DFT results

compound; case; theory; remark; result
AlN(0001) with 75% of the surface Al atoms bearing NH2 and 25% bearing NH3; reaction N-H* + Hf(NEtMe)4 → N-Hf(NEtMe)3* + HNEtMe (Hf(NEtMe)4 = tetrakis(ethylmethylamido)hafnium), surface cell area 1.00 nm², p = 10 Pa; transition-state theory on rev-vdW-DF2//r²SCAN+rVV10; "this method missed its lab check on sticking probabilities; crowded by its periodic images; the polar slab has an unscreened field"; "activation energy for reaction out of the adsorbed state from the Arrhenius equation at 250 °C 1.01 eV; log k (base 10, k in s⁻¹) for the surface reaction from the adsorbed state at 250 °C 1.4; log10 of the fraction of impinging molecules that react at 250 °C -11.0"
amorphous Si3N4 with 4.3 NH2 and 4.3 NH per nm²; "reaction N-H* + Ru(EtCp)(NC4H4) → N-Ru(EtCp)* + pyrrole (Ru(EtCp)(NC4H4) = (ethylcyclopentadienyl)(pyrrolyl)ruthenium) at a full inhibitor layer of acetylacetone (enol) (bound by Hacac + NH2* → C5H7O2* + NH3; 3.4 per nm²), less one molecule per cell,, 1.16 nm² cell, gas at 10 Pa"; transition-state theory on r²SCAN+rVV10; "not checked against measurements; its edge-sharing tetrahedra may be unusually reactive; one patch of a glass that a learned potential made; the slab has a lower form; with estimated vibrations"; "activation energy for reaction out of the adsorbed state from the Arrhenius equation at 250 °C 2.45 eV; log10 A (s⁻¹), reaction from the adsorbed state, 250 °C 12.2; log k (base 10, k in s⁻¹) for the surface reaction from the adsorbed state at 250 °C -11.4; log10(k_−1/s⁻¹) for the reverse step at 250 °C 9.8; Ea for desorption of the gaseous product (Arrhenius, 250 °C) 0.70 eV; log10 of the product desorption prefactor in s⁻¹ (250 °C) 18.7"
amorphous SiO2 film surface with an areal OH density of 4.1/nm²; "reaction O-H* + Ru(EtCp)2 → O-Ru(EtCp)* + EtCpH (Ru(EtCp)2 = bis(ethylcyclopentadienyl)ruthenium) at a full inhibitor layer of acetic acid (bound by AcOH + OH* → C2H3O2* + H2O; 3.4 per nm²), surface cell area 1.45 nm², p = 10 Pa"; transition-state theory on HSE06-D3(BJ)//r²SCAN+rVV10; "not checked against measurements; one patch of a glass that a learned potential made; the slab has a lower form; with estimated vibrations"; "activation energy for reaction out of the adsorbed state from the Arrhenius equation at 250 °C 3.20 eV; log k (base 10, k in s⁻¹) for the surface reaction from the adsorbed state at 250 °C -19.7; log10(k_−1/s⁻¹) for the reverse step at 250 °C 8.0; log10 of the fraction of impinging molecules that react at 250 °C -30.9"
Cu(111) (clean surface); "reaction [C6H5S]* + HfCp(NMe2)3 → NMe2* + [C6H5S]Hf(C5H5)(NMe2)2 (HfCp(NMe2)3 = (cyclopentadienyl)tris(dimethylamido)hafnium) at a full inhibitor layer of benzenethiol (bound by PhSH → C6H5S* + ½ H2; 5.4 per nm²), less one molecule per cell,, surface cell area 1.48 nm², p = 10 Pa"; transition-state theory on rev-vdW-DF2//r²SCAN+rVV10; "not checked against measurements; a higher saddle may lie on the way; a surface atom is drawn up, over an unknown barrier; an inhibitor lifts off the surface, over an unknown barrier; from a constrained structure, not a true saddle; with estimated vibrations"; "activation energy for reaction out of the adsorbed state from the Arrhenius equation at 250 °C 1.89 eV; log k (base 10, k in s⁻¹) for the surface reaction from the adsorbed state at 250 °C -5.5; log10(k_−1/s⁻¹) for the reverse step at 250 °C 12.0; log10 of the fraction of impinging molecules that react at 250 °C -25.0"
amorphous HfO2 film surface with an areal OH density of 6.7/nm²; reaction O-H* + Hf(MeCp)2Me2 → O-Hf(MeCp)2Me* + CH4 (Hf(MeCp)2Me2 = dimethylbis(methylcyclopentadienyl)hafnium), surface cell area 1.19 nm², p = 10 Pa; transition-state theory on r²SCAN+rVV10; "this method missed its lab check on sticking probabilities; a higher saddle may lie on the way; an approximate top, which may be no true saddle; crowded by its periodic images; one patch of a glass that a learned potential made"; "activation energy for reaction out of the adsorbed state from the Arrhenius equation at 250 °C 0.83 eV; log10 A (s⁻¹), reaction from the adsorbed state, 250 °C 11.0; log k (base 10, k in s⁻¹) for the surface reaction from the adsorbed state at 250 °C 3.0"
amorphous Ta2O5 film surface with an areal OH density of 4.7/nm²; "reaction [C4H12NSi]* + Ru(tmm)(CO)3 → [C4H12NSi]Ru(tmm)(CO)2* + CO (Ru(tmm)(CO)3 = tricarbonyl(trimethylenemethane)ruthenium) at a full inhibitor layer of bis(dimethylamino)dimethylsilane (bound by SiMe2(NMe2)2 + H* → SiC4H12N* + C2H7N; 3.1 per nm²), surface cell area 1.27 nm², p = 10 Pa"; transition-state theory on optB88-vdW//r²SCAN+rVV10; "not checked against measurements; an unconfirmed saddle; one patch of a glass that a learned potential made; the slab has a lower form; with estimated vibrations"; "activation energy for reaction out of the adsorbed state from the Arrhenius equation at 250 °C 1.66 eV; log k (base 10, k in s⁻¹) for the surface reaction from the adsorbed state at 250 °C -3.0; log10(k_−1/s⁻¹) for the reverse step at 250 °C 8.2; log10 of the fraction of impinging molecules that react at 250 °C -16.1"
Ru(0001) (clean surface); "reaction Zr(NMe2)4 → C8H23N4Zr* + H* (by C-H scission; Zr(NMe2)4 = tetrakis(dimethylamido)zirconium), surface cell area 1.01 nm², p = 10 Pa"; transition-state theory on r²SCAN+rVV10; "this method missed its lab check on sticking probabilities; crowded by its periodic images"; "activation energy for reaction out of the adsorbed state from the Arrhenius equation at 250 °C 0.31 eV; log10 A (s⁻¹), reaction from the adsorbed state, 250 °C 13.2; log k (base 10, k in s⁻¹) for the surface reaction from the adsorbed state at 250 °C 10.2; log10(k_−1/s⁻¹) for the reverse step at 250 °C 4.0; log10 of the fraction of impinging molecules that react at 250 °C 0.0"
bare Mo(110); "reaction C5H7O2* + H2 → Hacac + H* at a full inhibitor layer of acetylacetone (enol) (bound by Hacac → C5H7O2* + ½ H2; 3.3 per nm²), 1.54 nm² cell, gas at 10 Pa"; transition-state theory on optB88-vdW//r²SCAN+rVV10; r2SCAN+rVV10 missed its lab check on layers' densities and losses; "activation energy for reaction out of the adsorbed state from the Arrhenius equation at 250 °C 0.82 eV; log k (base 10, k in s⁻¹) for the surface reaction from the adsorbed state at 250 °C 1.3; log10(k_−1/s⁻¹) for the reverse step at 250 °C 11.3; log10 of the fraction of impinging molecules that react at 250 °C -10.6"
amorphous Al2O3 with 7.2 OH per nm²; "reaction O-H* + Mo(NMe2)4 → O-Mo(NMe2)3* + HNMe2 (Mo(NMe2)4 = tetrakis(dimethylamido)molybdenum) at a full inhibitor layer of (dimethylamino)trimethylsilane (bound by SiMe3(NMe2) + H* → SiC3H9* + C2H7N; 2.7 per nm²), less one molecule per cell,, 1.11 nm² cell, gas at 10 Pa"; transition-state theory on optB88-vdW//r²SCAN+rVV10; "not checked against measurements; its electronic state is in doubt; one patch of a glass that a learned potential made; the slab has a lower form; with estimated vibrations"; "activation energy for reaction out of the adsorbed state from the Arrhenius equation at 250 °C 1.10 eV; log k (base 10, k in s⁻¹) for the surface reaction from the adsorbed state at 250 °C -0.4; log10(k_−1/s⁻¹) for the reverse step at 250 °C 6.3; log10 of the fraction of impinging molecules that react at 250 °C -8.7"
hydroxylated monoclinic ZrO2(-111) with 4.5 bridging OH nm⁻²; "reaction C5H7O2* + H2O → Hacac + OH* at a full inhibitor layer of acetylacetone (enol) (bound by Hacac + OH* → C5H7O2* + H2O; 3.0 per nm²), surface cell area 1.33 nm², p = 10 Pa"; transition-state theory on r²SCAN+rVV10; "this method missed its lab check on layers' densities and losses; an upper limit"; "activation energy for reaction out of the adsorbed state from the Arrhenius equation at 250 °C 1.52 eV; log10 A (s⁻¹), reaction from the adsorbed state, 250 °C 12.4; log k (base 10, k in s⁻¹) for the surface reaction from the adsorbed state at 250 °C -2.2; log10 of the fraction of impinging molecules that react at 250 °C -11.5"
Cl/Si(100)-(2×1) at one Cl per dimer atom; reaction Mo(CO)6 → Mo(CO)5* + CO, surface cell area 1.18 nm², p = 10 Pa; transition-state theory on r²SCAN+rVV10; this method missed its lab check on sticking probabilities; "activation energy for reaction out of the adsorbed state from the Arrhenius equation at 250 °C 1.53 eV; log10 A (s⁻¹), reaction from the adsorbed state, 250 °C 13.5; log k (base 10, k in s⁻¹) for the surface reaction from the adsorbed state at 250 °C -1.3; log10(k_−1/s⁻¹) for the reverse step at 250 °C 7.9; log10 of the fraction of impinging molecules that react at 250 °C -15.5"
Cu2O(100) with 5.6 bridging OH per nm² (a model of copper's native oxide); "reaction Ru(tmm)(CO)3 → Ru(tmm)(CO)2* + CO (Ru(tmm)(CO)3 = tricarbonyl(trimethylenemethane)ruthenium) at a full inhibitor layer of aniline (bound by aniline + OH* → C6H6N* + H2O; 4.2 per nm²), less one molecule per cell,, 1.43 nm² cell, gas at 10 Pa"; transition-state theory on HSE06-D3(BJ)//r²SCAN+rVV10; "not checked against measurements; from a constrained structure, not a true saddle; with estimated vibrations"; "activation energy for reaction out of the adsorbed state from the Arrhenius equation at 250 °C 2.35 eV; log k (base 10, k in s⁻¹) for the surface reaction from the adsorbed state at 250 °C -10.3; log10(k_−1/s⁻¹) for the reverse step at 250 °C 11.9; log10 of the fraction of impinging molecules that react at 250 °C -22.4"